amorphous InGaZnO4 (cooled at 270 K/ps), In atom (neighbours O at 2.13, 2.14, 2.14, 2.15, 2.39 and 2.57 Å; nearest metal Ga at 3.00 Å; 4.71 Å from the defect) at an O vacancy (charge +1; the missing O was bonded to 1 Ga and 2 Zn; nearest metals Ga at 1.6 Å, Zn at 2.0 Å, Zn at 2.4 Å, Ga at 2.7 Å and Ga at 2.7 Å) / HSE06 on r2SCAN geometries (remark: a learned potential made the glass; this form is never the stable one in HSE06) / site-projected s spin magnetisation (PAW sphere): 0.002 electrons / p contribution to the atom's net spin in its projector augmented-wave (PAW) sphere: 0.001 electrons / d component of the site-projected spin magnetisation (PAW sphere): 0.000 electrons